| Formula | Symmetry | System | Theory | Remark | Result |
|---|---|---|---|---|---|
| Ba3MnSb2O9 | C2/c | (001) surface, ending in half a plane of Mn over O, from the bulk band edges | HSE06 hybrid DFT | - | ionization energy 4.3 eV |
| Ca2MnTa2O8 (calcium manganese tantalum oxide) | C2/c, No. 15 | (110) surface plane, CaO-terminated, with O beneath | r²SCAN+U | - | outer atoms move out from slab middle (O) 0.17 Å; outer atoms move out from slab middle (Ca) 0.03 Å |
| ZnO | - | Ga migration by the interstitial mechanism, wurtzite, charge +3 | r2SCAN meta-GGA | In r2SCAN a form with the displaced host atom further from the guest, or the host further rearranged, lies up to 0.3 eV below the lowest compact form; this method missed its lab check | migration barrier (within the (0 0 1) plane) 1.34 eV |
| Co3Pt5 | P4/mmm | (104) surface, ending in Co3Pt5 over Co3Pt5 | r2SCAN meta-GGA | - | moment within spheres of topmost atoms (Pt) 0.27 μB; moment within spheres of topmost atoms (Co) 2.26 μB |
| AcCl3 (actinium chloride) | P63/m, No. 176 | (11-20) surface plane, Cl-terminated, with Cl beneath, from the bulk band edges | r²SCAN+rVV10 | - | electron affinity 2.6 eV |
| Na2PtH6 (sodium platinum hydride) | Fm-3m, No. 225 | substitutional Li impurity at the Na site, equilibrated with the crystal's decomposition phases | r²SCAN with HSE06 band edges | further charges may be stable | formation energy with Fermi level in mid gap 0.42 eV |
| ZrO2 (zirconium oxide) | P42/nmc, No. 137 | substitutional Ru impurity at the Zr site, in the growth regime where the defect forms most readily | r²SCAN with HSE06 band edges | further charges may be stable | formation energy with Fermi level at valence band top (charge -4) 17.68 eV |
| Sr2Mn2O5 (strontium manganese oxide) | Pbam, No. 55 | (100) surface plane, terminated by O (out of SrO), with Mn, Sr (out of SrO) and O beneath, from the bulk band edges | HSE06 hybrid DFT | - | ionization energy 4.8 eV |
| YAlSe3 | Pm | (20-1) surface, ending in Se (out of AlSe2) over Se and Y and, on the other side, ending in AlSe (out of AlSe2) over Se | r²SCAN+rVV10 | - | mean surface energy 0.40 J/m²; mean tensile surface stress averaged over directions -0.1 N/m |
| Sr2IrO4 (strontium iridium oxide) | I4/mmm, No. 139 | (101) surface plane, terminated by a half layer of O, with Sr beneath | r2SCAN meta-GGA | - | tensile surface stress averaged over directions 1.6 N/m |
| Na2UO2(P2O7) | Pna21, No. 33 | O vacancy, site at 0.22 0.53 0.25, multiplicity 4, Wyckoff letter a | r²SCAN with HSE06 band edges | further charges may be stable | unpaired electrons (charge +2) 0.00; unpaired electrons (charge +1) 1; unpaired electrons (charge 0) 2 |
| NaPO3 | P-1, No. 2 | Li interstitial | DD-RSH-CAM | further charges may be stable | transition level above valence band (+1/0) 8.70 eV; transition level below conduction band (+1/0) 1.73 eV |
| La2Zn2O5 (lanthanum zinc oxide) | Pnma, No. 62 | substitutional Cl impurity at the O site, 8d (0.04, 0.64, 0.92), at the defect's most favourable chemical potentials | r²SCAN with HSE06 band edges | - | formation energy with Fermi level in mid gap 1.52 eV |
| BaIrSn3 | I4mm | (100) surface, ending in BaIrSn3 over BaIrSn3 | r2SCAN meta-GGA | - | work function 3.8 eV |
| Sr3SnAs4 (strontium tin arsenide) | Pnma, No. 62 | substitutional O impurity at the As site, Wyckoff 4c, x = 0.18, y = 0.25, z = 0.79, in the chemical potential limit that most favors the defect | r²SCAN+rVV10 with HSE06 band edges | - | formation energy with Fermi level in mid gap 1.09 eV |
| AgCuInGaTe4 | I-4, No. 82 | Cu vacancy | HSE06 hybrid DFT | - | transition level above valence band (0/-1) 0.03 eV; transition level below conduction band (0/-1) 1.08 eV |